First-principles data

Sn3NiSr in I4mm, #107, r2SCAN lattice parameters and atomic positions; r²SCAN + spin-orbit coupling + Boltzmann transport with a constant mean free path (remark: the same calculation in r2SCAN missed its lab check); apparent charge-carrier density from the modulus of the mean Hall constant at 295 K 5.03 ×10²² cm⁻³; μ_H(295 K) per nm of mean free path 0.597 cm²/(V s)
clean Ru(0001) surface, C atom (in C4CrO4; bonded to O and Cr, and to Ru of the surface) of reacted Cr(CO)6 (split into C4CrO4 (on Ru) and 2 × CO (on Ru)), adsorbed at an areal density of 0.99/nm²; RPBE ΔSCF on r²SCAN+rVV10 geometries (remark: not checked against measurements; other products may be lower); XPS chemical shift of C 1s vs. C bonded to O and Cr in the free Cr(CO)6 molecule, corrected by adding the adsorbate-free surface's work function -3.36 eV
amorphous In-Ga-Zn-O (In:Ga:Zn = 1:3:2), O atom (bonded to 2 Ga and 1 Zn; 2.67 Å from the defect) at interstitial H (charge +1; as a hydroxyl; nearest metals Zn at 2.4 Å, In at 2.5 Å, In at 2.8 Å, Ga at 2.9 Å and Zn at 2.9 Å); r²SCAN (remark: not checked against measurements; a learned potential made the glass; without the cell's charged background, about 0.2 eV higher per unit of positive charge; with the core hole its sign may differ); initial-state chemical shift of the O 1s binding energy from its mean in the defect-free film 0.36 eV; O 1s BE shift (initial state only, same atom, defective minus pristine) 0.00 eV
gas-phase dissociative ionization e⁻ + Cu(OMe)2 → Cu(OMe)⁺ + OCH3 + 2 e⁻; B2GP-PLYP-D3(BJ)//ωB97X-D3(BJ) (remark: not checked against measurements); thermochemical reaction threshold ΔE(0 K) 10.28 eV
one gallium atom incorporated on the ruthenium sublattice of RuAl at 1.3 Å below the aluminum-terminated (100) face; rev-vdW-DF2 (remark: this method missed its lab check on pure metals); reaction energy of Ga-for-Ru substitution by GaH3 gas, with 3/2 H2(g) and solid Ru as by-products -0.18 eV; segregation energy E_seg with respect to the same type of site at a depth of 4.3 Å (negative if this site is favoured) 0.88 eV
the gas-phase dissociative electron attachment e⁻ + Mo(CO)(PF3) → Mo(CO) + PF3⁻; CCSD(T)//ωB97X-D3(BJ) (remark: not checked against measurements; some of this molecule's thresholds have a large triples correction; a ground state's spin is unsure); thermochemical reaction threshold ΔE(0 K) 2.04 eV
gaseous Fe(acac)2⁻, quartet, anion of: bis(acetylacetonato)iron; ωB97M-V//ωB97X-D3(BJ) (remark: spin-contaminated); sextet–quartet electronic energy gap, E(sextet) − E(quartet) 0.18 eV
Mo-on-Mo(110) thermal ALD with a Mo(C5H5)(allyl)(CO)2 dose ahead of each CH3CH2OH dose, doses: 10 Pa for 2 s then 100 Pa for 10 s, with 5 s purges; a mean-field microkinetic model on r²SCAN+rVV10//rev-vdW-DF2 (worse than guessing on published processes) (remark: this model missed its lab check; the precursor already loosens a ligand as it lands; the model has no sink for the precursor's carbon, so any that stays limits growth; no growth of Mo, with solid C favoured; that may be false, as this functional puts deposition too far uphill); net per-cycle Mo growth at 100 °C 0.00 atoms/nm²; net per-cycle Mo growth at 200 °C 0.00 atoms/nm²; net per-cycle Mo growth at 300 °C 0.00 atoms/nm²; net per-cycle Mo growth at 400 °C 0.00 atoms/nm²